First-principles data

Calculations on RbLa(CO$_3$)$_2$ (space group Pmc2$_1$, No. 26) with DFT (PBE) yield a calculated minimum direct energy gap of 4.05 eV.
With DFT (r2SCAN), we obtain for NaLi$_2$Be$_2$H$_7$ (space group I4/mmm, No. 139) a calculated density of 1.19 g/cc, an energy relative to competing phases of 142 meV atom⁻¹ and an energy of cohesion of 2.52 eV per atom.
With DFT (r2SCAN), we obtain for V2Co3Si (space group P63/mmc) a maximum magnetic moment on an individual atom of 1.45 μB, a μ$_{0M}$ of 0.00 T, a magnitude of the spin polarization at the Fermi level of 0.0 % and a min(E$_{non}$-FM) − E$_{FM}$ of -24 meV per magnetic atom.
With r2SCAN+U, we obtain for Mo$_2$OF$_4$ (space group Cmmm, No. 65) a ΔH$_f$ of -2.36 eV per atom.
With DFT (r2SCAN), we obtain for FeCo$_3$Rh$_4$ (space group Im-3m, No. 229) a calculated density of 10.25 g/cc, an energy of cohesion of 5.14 eV per atom and a DOS at E$_F$ of 0.71 per eV per atom.
With DFT (r2SCAN), we obtain for NbAl$_4$C$_4$ (space group R3m, No. 160) (nonmagnetic calculation) a bulk modulus K of 198 GPa.
With r2SCAN+rVV10, we obtain for RbCaCl$_3$ (space group R-3c, No. 167) a calculated density of 2.60 g/cc, an energy relative to competing phases of 8 meV atom⁻¹ and an energy of cohesion of 4.03 eV per atom.
Calculations on CaAg$_4$SnTe$_4$ (space group P-3m1, No. 164) with HSEsol yield a calculated electronic band gap of 0.88 eV.